DFT results

* Ge–H oxidation in GeH(SiH3)F–H (SiGe cluster model) by H2O2(aq), extra explicit H2O: 3, etchant: 1 mol/L, reaction type: multistep oxidation: ωB97M-V/SMD//B3LYP-D4 (remark: this method missed its lab check; in ωB97M-V/SMD it lies below a neighboring minimum, so is no barrier from that side) Gibbs energy of the first transition state relative to the separated reactants (Ge-O forms and 2 H transfers, 25 °C) 64.1 kJ/mol
* bixbyite indium sesquioxide (Ia-3), H_{i}–Vac_{O} pair, net magnetization 1 μB (q = +2), 0 μB (q = +1), metastable geometry for q = +2: HISS (remark: one charge is never the lowest (negative U); the pair isn't bound at some charges; this method missed its lab check) transition level above valence band (+2/+1) 2.03 eV, transition level below conduction band (+2/+1) 1.51 eV
* polar orthorhombic (Pca21) Hf0.5Zr0.5O2 with Sc on 6.25% of the cation sites and compensating vacancies on 1.56% of the O sites, stress-free, one quasi-random Hf15Zr15Sc2O63 cell: r2SCAN+rVV10 effective coordination number of Sc 6.2, mean bond length of Sc 2.137 Å, effective coordination number of Hf 6.7, mean bond length of Hf 2.129 Å, effective coordination number of Zr 6.7, mean bond length of Zr 2.141 Å
* iridium monosilicide (Pnma), freestanding 0.83-nm-thick (100)-oriented thin film, 9-atomic-layer slab, Si-terminated on both sides, unrelaxed spacing of 1.00 Å to the subsurface Ir layer, T = 300 K, transport along [010], projected onto atomic spheres: r²SCAN share of the ballistic conductance (layer 1 from the top, Si) 2.1 %, share of the ballistic conductance (layer 2 from the top, Ir) 30.5 %, share of the ballistic conductance (layer 3 from the top, Si) 1.1 %, share of the ballistic conductance (layer 4 from the top, Si) 1.3 %, share of the ballistic conductance (layer 5 from the top, Ir) 30.0 %
* Al-Nb co-doped m-ZrO2 (P21/c), 12.5 cat% Al and 12.5 cat% Nb, unstressed, disorder represented by a single Zr24Al4Nb4O64 quasirandom cell: r2SCAN+rVV10 (remark: not checked against measurements) mean optical permittivity 4.90
* dissociation of adsorbed CNH2 into adsorbed CNH and adsorbed H on the Si-terminated (021) surface of C49-TiSi2 (indexed with a < c < b): rev-vdW-DF2 (remark: not checked against measurements) reaction energy (each species adsorbed separately) -0.19 eV
* HBr-induced rupture of the Zn–O bond of Zn(OH)(H2O)2–OZn(OH)(H2O)2 in aqueous medium (cluster representing an oxide of In, Ga, Zn or Sn, like IGZO or ITO), via initial addition of the incoming ligand to the metal, 1 M etchant as a preformed complex, 3 added explicit waters: ωB97M-V/SMD//B3LYP-D4 (remark: this method missed its lab check; the metal has fewer neighbors than in many solids, so may react far more easily than its film; the metal may hold too few waters; ωB97M-V's barriers on metals are below measured ones; forms with a further bridge, which can be much lower, were left out) gas-phase electronic part of the Gibbs energy barrier at 25 °C 30.7 kJ/mol, continuum solvation part of the Gibbs energy barrier at 25 °C 11.5 kJ/mol, zero-point part of the Gibbs energy barrier at 25 °C -5.1 kJ/mol, thermal enthalpy part of the Gibbs energy barrier at 25 °C -0.7 kJ/mol, entropic (-TΔS) part of the Gibbs energy barrier at 25 °C 0.6 kJ/mol
* PdSi (Pnma), Pd vacancy: r²SCAN (remark: this method missed its lab check on diffusion in compounds; a lower path may exist) migration barrier (along a) 2.30 eV, activation energy of diffusion, formation plus migration (along a, stoichiometric crystal at 300 °C) 3.10 eV, migration barrier (along c) 2.30 eV, activation energy of diffusion, formation plus migration (along c, stoichiometric crystal at 300 °C) 3.10 eV
* gas-phase reaction W(OEt)5 → WH(OEt)4 + MeCHO: ωB97M-V//PBE0-D3(BJ) (remark: not checked against measurements; the saddle lies below the separated products) activation enthalpy at 298 K (one step) 162.4 kJ/mol, Gibbs energy of activation at 298 K and 1 bar (one step) 165 kJ/mol, Gibbs energy of activation at 500 K and 1 bar (one step) 166 kJ/mol, Gibbs energy of activation at 700 K and 1 bar (one step) 166 kJ/mol
* amorphous phase of In-Ga-Zn-O with 1:3:6 cation stoichiometry, Zn atom (bonded to 4 O; 3.80 Å from the defect) at an O vacancy holding one H (charge +1; as H on metal; the missing O was bonded to 1 In and 2 Zn; nearest metals Zn at 1.9 Å, In at 2.1 Å, Zn at 2.4 Å, Zn at 3.0 Å and Zn at 3.0 Å): HSE06 on r2SCAN geometries (remark: such values missed their lab check; a learned potential made the glass) quadrupole coupling C_Q of ⁶⁷Zn 15.1 MHz
* the reaction CH3NH* → CH3* + NH* on Al-terminated θ-CuAl2(001): rev-vdW-DF2 (remark: not checked against measurements) reaction energy (each species adsorbed separately) -0.88 eV
* reaction Al(CH3)2Cl* + IrF6* → Al(CH3)2ClF* + IrF5* on the Al/Ir-terminated IrAl(110) surface: rev-vdW-DF2 (remark: further bonds break past the saddle) Ir-F distance in the transition state (breaking bond) 2.27 Å, Al-F distance in the transition state (forming bond) 2.48 Å, magnitude of the transition state's imaginary frequency (rigid slab) 41 cm-1, net Bader charge on the adsorbate in the transition state -1.88 e, zero-point correction to the forward barrier -0.01 eV
* one K atom on a free-standing octahedral (1T) HfSe2 monolayer missing one Se atom from its upper face, at the transition state for crossing the sheet: r2SCAN+rVV10 (remark: the spin state depends on the k-mesh) Hirshfeld moment of K 0.01 μB, net spin moment 1 μB
* gas-phase reaction SiH3N(C(CH3)(NCH(CH3)2))(CH(CH3)2) → SiH3N(C(CH3)(NCH(CH3)2))(CHCH3) + CH3: r2SCAN-D4//PBE0-D3(BJ) (remark: not checked against measurements) reaction enthalpy at 298 K 273.7 kJ/mol
* amorphous InGaZnO4 with 6.9 OH/nm², reaction O-H* + O-Ta(NMe2)4* → (O)2Ta(NMe2)3* + HNMe2 (later ligand exchange; following O-H* + Ta(NMe2)5 → O-Ta(NMe2)4* + HNMe2; the grafted Ta is bonded to two O of the surface), 1.16 nm² surface cell: RPBE//r2SCAN+rVV10 (remark: r2SCAN+rVV10 missed its lab check on barriers; a higher saddle may lie on the way; one patch of a glass that a learned potential made) activation barrier 1.19 eV, reverse barrier (from the adsorbed products) 0.42 eV, overall barrier (largest rise from any state to a later one, desorption included) 1.19 eV
* a Si dangling bond (backed by three Si) near the interface of HfO2 on Si(001), 0.7 Å into the Si from interface 2, the lower (001) face of Si against HfO2, total charge +1, reaction: Si-H + H in a bond of the channel → bare Si + H2: HISS (remark: one path at one site in one model; the same calculation in HSE06 missed its lab check) forward barrier 1.05 eV, reverse barrier 0.48 eV, reaction energy (final less initial state) 0.57 eV